{"formula": "ZnPu2F8", "sg": "C2/m, #12", "xc": "r²SCAN+U", "absolute value of the spin moment μS at the Pu site (SOC included) [Bohr magnetons]": 4.19}
{"formula": "delafossite AgCrO2", "sg": "R-3m, #166", "xc": "hybrid DFT (HSE06)", "computed Eg [eV]": 3.1, "measured": "band gap = 1.68 eV"}